First-principles data

SrCaMgTeO<sub>6</sub> (Cm) was studied in r2SCAN, where its total (electronic + ionic) dielectric constant equals 22. Sb<sub>2</sub>GeO<sub>5</sub> (Cmc2<sub>1</sub>) was studied in r2SCAN, where its total (electronic + ionic) dielectric constant equals 25. Within r2SCAN, CsScTe<sub>2</sub> (C2/c) is found to have a total (electronic + ionic) dielectric constant of 8. Within r2SCAN+D4, BeZn<sub>3</sub>S<sub>4</sub> (P-4m2) is found to have a total (electronic + ionic) dielectric constant of 8. Within r2SCAN, AlTaO4 (I41/a) is found to have a total (electronic + ionic) dielectric constant of 21. Within r2SCAN, CdSnF<sub>6</sub> (Fm-3m) is found to have a total (electronic + ionic) dielectric constant of 5. Within PBEsol, brownmillerite-type Sr<sub>2</sub>In<sub>2</sub>O<sub>5</sub> (+2% uniaxial strain along [001], other dimensions held) (remark: doubtful) is found to have a total (electronic + ionic) dielectric constant of 15. zinc-blende AlAs (F-43m) (-1.5% uniaxial strain along [110]) was studied in r2SCAN, where its total (electronic + ionic) dielectric constant equals 10. Experimentally, unstrained AlAs (zincblende, F-43m) has a static permittivity of 10.06. Within r2SCAN, NaBaAgSnTe<sub>3</sub>S (P1) (remark: doubtful) is found to have a total (electronic + ionic) dielectric constant of 13. Within PBEsol, tetrarooseveltite (BiAsO<sub>4</sub>) is found to have a total (electronic + ionic) dielectric constant of 30. YGaCO (P6<sub>3</sub>mc) was studied in PBEsol, where its total (electronic + ionic) dielectric constant equals 20. Li<sub>2</sub>ZnBr<sub>2</sub>Cl<sub>2</sub> (Cmm2) was studied in r2SCAN+D3(BJ), where its total (electronic + ionic) dielectric constant equals 5.